We ran PET-OMat-S (machine-learned potential) on La2RhPd (space group Amm2) and found that its ΔEf is -0.78 eV per atom.
We ran MACE-MPA-0 (machine-learned potential) on WInAl2 (space group I4/mmm) and found that its ΔEf is 0.18 eV per atom.
We ran HSE06 on RhSi2 (space group Fm-3m) and found that its ΔEf is -0.61 eV per atom.
We ran PBEsol on VMoIrRh (space group Pmmm) and found that its ΔEf is -0.34 eV per atom.